At the PBE0-D3(BJ) level, gaseous SiF3(OH) shows a dipole moment μ of 2.12 D, a HOMO level of -10.75 eV, a theoretical HOMO-LUMO energy gap of 10.05 eV, a zero-point energy (ZPE) of 62.2 kJ/mol, a standard molar entropy at 298 K of 316 J/(mol K) and a calculated harmonic wavenumber of the strongest IR absorption band of 1014 cm^-1.

At the rev-vdW-DF2 level, the band of the symmetric Ge-H stretch of GeH3 bonded to Si (one mode per cell) at the reacting site after the step GeH4(g) → GeH3* + H* (at the two atoms of one dimer (bare Si and bare Si)) on clean Si0.75Ge0.25(001)-2×1 (2.4 nm² cell) (remark: not checked against measurements; the product may have lower forms) shows an IIR per cell (E ⊥ surface) of 7.1 km/mol.

According to r²SCAN+rVV10, antipolar orthorhombic Hf0.5Zr0.5O2 (space group Pbca) in which gadolinium and germanium substitute for 6.25% and 3.12% of the cations, respectively, and 1.56% of the oxygen sites are left empty to compensate (stress-free, one quasi-random Zr15Hf14Gd2GeO63 cell) has an average effective coordination number of Ge of 5.7, an average length of bonds to Ge of 1.921 Å, an average effective coordination number of O of 3.3 and an average length of bonds to O of 2.129 Å.

At the r²SCAN+rVV10 level, the reaction Si-N + HF → Si-F + H-N of one molecule with one Si-N bond in hydrogenated amorphous silicon carbonitride (SiCN:H) with 39% H (modelled as Si36N22C28H54) (at one 1.77 Å bond picked for a low transition state, with the attacked Si bonded to 1 H and 3 N, and the leaving N to 1 H and 2 Si at angles of 114° and 126° to the bond) (remark: not checked against measurements; the glass is a bond-switching model) shows a ΔE(free molecule + empty glass → pre-reaction complex) of -0.78 eV.

According to PBEsol ΔSCF on r²SCAN+rVV10 geometries, an F atom (bonded to Si of the surface; one of 3 alike) of reacted ClF3 (split into Cl (on Si) and 3 × F (on Si)) on 2×1-reconstructed Si(100) slab with both atoms of every dimer singly Cl-terminated (coverage 0.85 per nm²) (remark: other products may be lower) has a F 1s core-level binding energy (CLBE, from the surface's pre-adsorption vacuum level, aligned to one measured peak) of 691.65 eV.

At the rev-vdW-DF2 level, AlCl adlayer on the Ir(111) surface (1.03 nm² cell) (remark: not checked against measurements; lies above a mixture of thinner and denser layers in rev-vdW-DF2) shows an integral adsorption energy per adsorbate at 2.9 nm⁻² (negative if bound) of -3.60 eV, an integral adsorption energy per adsorbate at 3.9 nm⁻² (negative if bound) of -3.62 eV, an integral adsorption energy per adsorbate at 4.8 nm⁻² (negative if bound) of -3.61 eV and an integral adsorption energy per adsorbate at 6.8 nm⁻² (negative if bound) of -3.67 eV.

At the r²SCAN+rVV10//rev-vdW-DF2 level, the reaction WBr* + H* → W* + HBr* on W(110) (remark: the same calculation in rev-vdW-DF2 missed its lab check; a lower minimum lies just before the saddle) shows an Ea relative to separately adsorbed reactants of 2.84 eV.

At the DFT (r2SCAN) level, an In atom (with a share of the trapped electrons; neighbours O at 2.13, 2.16, 2.17 and 2.39 Å; nearest metal Zn at 2.88 Å; 1.91 Å from the defect) at an O vacancy (charge 0; the missing O was bonded to 2 In and 2 Zn; nearest metals Zn at 1.6 Å, In at 1.9 Å, In at 2.2 Å, Zn at 2.4 Å and In at 3.5 Å) in a-InGaZnO (In:Ga:Zn = 2:1:1) (remark: such values missed their lab check, which had only other elements; a learned potential made the glass) shows a QCC C_Q for In-115 of 279 MHz and a quadrupolar asymmetry parameter ηQ of 0.32.